Computed values

phenacite-type germanium(IV) nitride(0001) surface, 7.8 Å slab by PBE → electron affinity 5.23 eV